DFT results

* hydroxylated (101) face of α-cristobalite SiO$_2$ with 4.9 OH nm⁻² present as single silanols, band of the bend of OH bonded to Si (mixed with the Si-O stretch of OH bonded to Si; motion of the slab's own bonds; one mode per cell) at the reacting site after the step O-MoOCl3* + H2S → O-MoOCl2(SH)* + HCl (earlier: MoOCl4 binds at O-H and loses Cl as HCl), in-plane cell area of 1.6 nm²: rev-vdW-DF2 (remark: not checked against measurements; the product may have lower forms; less sure, as it couples to atoms that were held) infrared intensity (per cell, field normal to the surface) 36 km/mol
* Rh(111) (clean), band of the skeletal bend at CH bonded to two C and Rh (the 2nd highest in wavenumber of 3 such; 2 modes per cell) at the reacting site after the step RuCp2 → Ru(C5H5)* + C5H5*, in-plane cell area of 1.0 nm²: r2SCAN+rVV10 (remark: not checked against measurements; the product may have lower forms) infrared intensity (per cell, field normal to the surface) 0.0 km/mol
* MgO(111) hydroxylated to 13.1 bridging OH per nm², band of the antisymmetric N-C stretch of CH3 bonded to N (3 modes per cell) at the reacting site after the step O-H* + Hf(NMe2)4 → O-Hf(NMe2)3* + HNMe2, in-plane cell area of 0.9 nm²: PBEsol (remark: not checked against measurements; the product may have lower forms) infrared intensity (per cell, field normal to the surface) 10 km/mol
* α-Al$_2$O$_3$(0001) (hydroxylated, bridging OH: 15.3 nm⁻²), band of the symmetric Si-C stretch of CH3 bonded to Si (one mode per cell) at the reacting site after the step O-H* + SiMe3Cl → O-SiMe3* + HCl, in-plane cell area of 1.4 nm²: r2SCAN+rVV10 (remark: not checked against measurements; the product may have lower forms; less sure, as it couples to atoms that were held) infrared intensity (per cell, field normal to the surface) 28 km/mol
* H-terminated Si(110) (apart from the reaction site), band of the symmetric As-H stretch of AsH2 bonded to Ge (mixed with the Si-H stretch of SiH bonded to three Si; one mode per cell) at the reacting site after the step AsH3(g) → AsH2* + H* (at two bonded surface atoms (bare Ge and bare Ge)), in-plane cell area of 1.3 nm²: PBEsol (remark: not checked against measurements; the product may have lower forms; rough, from few k-points) infrared intensity (per cell, summed over both in-plane directions) 130 km/mol
* Ge(100)-(2×1), with one H on each dimer atom, band of the bend of GeH bonded to three Ge (8 modes per cell) at the reacting site before the step Ge-H* + Hf(NMe2)4 → Ge-Hf(NMe2)3* + HNMe2, 1.3 nm² cell: PBEsol (remark: not checked against measurements) infrared intensity (per cell, field normal to the surface) 0.9 km/mol
* β-Si3N4(0001) with 6.0 NH2 and 6.0 NH per nm², band of the antisymmetric deformation of CH3 bonded to N (8 modes per cell) at the reacting site before the step N-Hf(NH2)(NMe2)2* + NH3 → N-Hf(NH2)2(NMe2)* + HNMe2 (earlier: Hf(NMe2)4 binds at N-H and loses NMe2 as HNMe2, then NH3 replaces the grafted group's NMe2 with NH2, releasing HNMe2), 1.5 nm² cell: PBEsol (remark: not checked against measurements) infrared intensity (per cell, field normal to the surface) 11 km/mol
* bare Ru(0001), band of the W-Cl stretch of Cl bonded to W (one mode per cell) at the reacting site after the step WCl4* → WCl3* + Cl* (earlier: WCl5 dissociates at its bond to Cl), 1.0 nm² cell: r2SCAN+rVV10 (remark: not checked against measurements; the product may have lower forms) infrared intensity (per cell, field normal to the surface) 28 km/mol
* amorphous InGaZnO4 with 6.9 OH per nm², band of the skeletal bend at Al bonded to C and three O (the lower in wavenumber of 2 such; 2 modes per cell) at the reacting site before the step O-AlMe(OiPr)* + H2O → O-Al(OH)(OiPr)* + CH4 (earlier: AlMe2(OiPr) monomer binds at O-H and loses Me as CH4), 1.2 nm² cell: PBEsol (remark: not checked against measurements; one small patch, and a learned potential made the glass) infrared intensity (per cell, field normal to the surface) 9.6 km/mol
* Mo(110) (clean), band of the C-H stretch of CH3 bonded to C (one mode per cell) at the reacting site after the step Pt(MeCp)Me3 → Pt(MeCp)Me2* + Me*, in-plane cell area of 1.1 nm²: rev-vdW-DF2 (remark: not checked against measurements; other bonds also changed, which the equation doesn't show; the product may have lower forms) infrared intensity (per cell, field normal to the surface) 1.2 km/mol
* hydroxylated ($\bar{1}$11) surface of monoclinic HfO$_2$ with 2.3 terminal OH/nm² and 2.3 bridging OH/nm², band of the bend of OH bonded to two Hf (the higher in wavenumber of 2 such; 3 modes per cell) at the reacting site before the step O-H* + TaCl5 → O-TaCl4* + HCl, in-plane cell area of 1.3 nm²: r2SCAN+rVV10 (remark: not checked against measurements) infrared intensity (per cell, field normal to the surface) 3.8 km/mol
* Ir(111), with a quarter layer of O in fcc hollows (2×2), band of the scissor of CH2 bonded to C and Ir (one mode per cell) at the reacting site after the step Ru(EtCp)2 → C14H17Ru* + H* (Ru(EtCp)2 dissociates at a C-H bond of an ethyl's CH3), 1.0 nm² cell: rev-vdW-DF2 (remark: not checked against measurements; the product may have lower forms) infrared intensity (per cell, field normal to the surface) 0.0 km/mol